{"compound": "gas-phase electron-impact dissociative ionization e + BCl2(AsH3) → BCl2⁺ + AsH3 + 2e", "method": "B2GP-PLYP-D3(BJ)//ωB97X-D3(BJ)", "remark": "not checked against measurements", "thermochemical threshold Eth(0 K) [eV]": 7.73}
{"compound": "Br-atom loss on electron ionization of gaseous InBr3(C2H4) (products: InBr2(C2H4)⁺ + Br + 2 e⁻)", "method": "B2GP-PLYP-D3(BJ)//ωB97X-D3(BJ)", "remark": "not checked against measurements", "thermochemical threshold Eth(0 K) [eV]": 10.35}
{"compound": "reaction WO2H(g) + e⁻ → WO2⁺(g) + H⁻(g) + e⁻", "method": "B2GP-PLYP-D3(BJ)//ωB97X-D3(BJ)", "remark": "not checked against measurements", "thermochemical threshold Eth(0 K) [eV]": 11.36}
{"compound": "gas-phase dissociative ionization e⁻ + InH2(SMe) → InH(SMe) + H⁺ + 2 e⁻", "method": "CCSD(T)//ωB97X-D3(BJ)", "remark": "not checked against measurements", "thermochemical threshold Eth(0 K) [eV]": 16.59}
{"compound": "the gas-phase dissociative ionization e⁻ + MoO2Cl2 → MoOCl2⁺ + O + 2 e⁻", "method": "ωB97M-V//ωB97X-D3(BJ)", "remark": "not checked against measurements", "thermochemical threshold Eth(0 K) [eV]": 15.09}
{"compound": "gas-phase dissociative electron attachment e⁻ + SiMe3(OH) → SiMe3⁻ + OH", "method": "B2GP-PLYP-D3(BJ)//ωB97X-D3(BJ)", "remark": "not checked against measurements", "thermochemical threshold Eth(0 K) [eV]": 4.77}
{"compound": "gas-phase dissociative ionization e⁻ + SnMe2(NMe2) → SnMe2 + NMe2⁺ + 2 e⁻", "method": "ωB97M-V//ωB97X-D3(BJ)", "remark": "not checked against measurements; a ground state's spin is unsure; the ion is taken intact, though it has a lower isomer", "thermochemical threshold Eth(0 K) [eV]": 10.36}
{"compound": "the gas-phase dissociative ionization e⁻ + GeMe3(O2CH) → GeMe3⁺ + O2CH + 2 e⁻", "method": "r2SCAN-D4//ωB97X-D3(BJ)", "remark": "not checked against measurements", "thermochemical threshold Eth(0 K) [eV]": 10.57}
{"compound": "Cl⁻ production by DEA to gas-phase Ti(SiCl3)Cl3 with Ti(SiCl3)Cl2 as the neutral fragment", "method": "r2SCAN-D4//ωB97X-D3(BJ)", "remark": "not checked against measurements", "thermochemical threshold Eth(0 K) [eV]": 0.41}
{"compound": "gas-phase dissociative electron attachment e⁻ + Ni(EtCp)(OH) → Ni(OH)⁻ + EtCp", "method": "r2SCAN-D4//ωB97X-D3(BJ)", "remark": "not checked against measurements; a ground state's spin is unsure", "thermochemical threshold Eth(0 K) [eV]": 2.46}
{"compound": "the gas-phase dissociative ionization e⁻ + TaEtCl → TaEt⁺ (rearranged) + Cl + 2 e⁻", "method": "PBE0-D3(BJ)//ωB97X-D3(BJ)", "remark": "not checked against measurements; a ground state's spin is unsure", "thermochemical threshold Eth(0 K) [eV]": 11.61}
{"compound": "reaction CF2ClI(g) + e⁻ → CF2I⁺(g) + Cl⁻(g) + e⁻", "method": "CCSD(T)//ωB97X-D3(BJ)", "remark": "not checked against measurements", "thermochemical threshold Eth(0 K) [eV]": 7.91}